Simulation summary

At the r2SCAN+U+rVV10 level, VSn2KF8 (P-1) shows a mean atomic spin moment of vanadium including its induced spin density of 2 μB.